Computed values

One Cl2 molecule in densified a-SiO2 was studied in PBE0-D3(BJ) on r²SCAN+rVV10 geometries (remark: not checked against measurements; the glass is a bond-switching model; for the intact gas, which may also react with the glass; in some cells a lower path may be missing), where its barrier to permeation (highest point of the easiest path through the glass, relative to the free gas, median over 5 cells) equals 3.30 eV and its barrier to diffusion (highest point of the easiest path through the glass, relative to the lowest site, median over 5 cells) equals 2.98 eV.